Calculated properties

Compound, Symmetry, Theory, Result
Rb2CaCdSb2, Ibam, r2SCAN+rVV10 shifted to the HSE06 gap, RI at 589 nm (along a) 3.57; refractive index nb at 589 nm 3.28; index of refraction for c-polarized light (589 nm) 3.67
C9H10O4, P2_1, r2SCAN+rVV10 shifted to the HSE06 gap, refractive index nb at 589 nm 1.63; refractive index at 589 nm in a direction 45° from the a axis 1.74; refractive index at 589 nm at 21° to the c axis 1.77
RbZn(HSeO3)2Cl, P2/c, r2SCAN shifted to the HSE06 gap, refractive index at 589 nm in a direction 24° from the a axis 1.70; refractive index nb at 589 nm 1.71; refractive index at 589 nm at 11° to the c axis 1.77
RbGa3Cl8, C2/m, r2SCAN+rVV10 shifted to the HSE06 gap, refractive index nb at 589 nm 1.73; refractive index at 589 nm in a direction 28° from the a axis 1.73; refractive index at 589 nm at 32° to the c axis 1.77
Pt2HfO6, P-31m, r2SCAN shifted to the HSE06 gap, n(E ⊥ c) at 589 nm 2.66; index of refraction for c-polarized light (589 nm) 2.47
LiTlUBr6, P-31c, r2SCAN+U shifted to the HSE06 gap, n(E ⊥ c) at 589 nm 1.91; index of refraction for c-polarized light (589 nm) 1.92
Li4Dy3TmTe8, R-3m, r2SCAN+rVV10 shifted to the HSE06 gap, n(E ⊥ c) at 589 nm 3.24; index of refraction for c-polarized light (589 nm) 2.97
Rb4Ce3S8, R-3m, r2SCAN+rVV10 shifted to the HSE06 gap, n(E ⊥ c) at 589 nm 2.78; index of refraction for c-polarized light (589 nm) 2.26
PdZrSe2, P2_1/c, r2SCAN+rVV10 shifted to the HSE06 gap, "refractive index nb at 589 nm 3.89; n (λ = 589 nm, E nearly ⊥ bc) 3.44; refractive index at 589 nm at 9° to the c axis 4.52"
OsSbSe, P2_1/c, r2SCAN shifted to the HSE06 gap, RI at 589 nm (along a) 4.61; refractive index at 589 nm normal to the ab plane 5.05; refractive index nb at 589 nm 5.54
C4H6N6O6, P-1, r2SCAN+rVV10 shifted to the HSE06 gap, refractive index at 589 nm in a direction 52° from the a axis 1.47; refractive index at 589 nm at 39° to the c axis 2.12; principal refractive index at 589 nm (6° from b) 2.26
Bi3RuO7, C222_1, r2SCAN shifted to the HSE06 gap, RI at 589 nm (along a) 2.41; refractive index nb at 589 nm 1.92; index of refraction for c-polarized light (589 nm) 1.81
GdLu(PO4)2, I-4m2, r2SCAN shifted to the HSE06 gap, n(E ⊥ c) at 589 nm 1.70; index of refraction for c-polarized light (589 nm) 1.77
Y3MnGaS7, P63, r2SCAN shifted to the HSE06 gap, n(E ⊥ c) at 589 nm 2.61; index of refraction for c-polarized light (589 nm) 2.69
KNa2BiBr6, R3, r2SCAN+rVV10 shifted to the HSE06 gap, n(E ⊥ c) at 589 nm 1.98; index of refraction for c-polarized light (589 nm) 1.97
C4H6N6O3, C2/c, r2SCAN+rVV10 shifted to the HSE06 gap, n(589 nm) nearly ⊥ ab 1.59; refractive index at 589 nm in a direction 3° from the a axis 1.83; refractive index nb at 589 nm 2.21